- Ta2Nb2W5 (Immm): r2SCAN-L (remark: doubtful: it includes the strain energy of another functional's geometry) ΔH_mix relative to Nb4W5 (I4/mmm) and Ta4W5 (I4/mmm) -0.376 meV/atom